Calculated properties

[HSE06] RuCo2Ag in P3m1, no. 156 (remark: doubtful): density of states within about 0.2 eV of the Fermi level = 0.321 states/eV per atom, spin polarisation near the Fermi level = -4.73 %, largest spin moment on one atom = 2.173 μB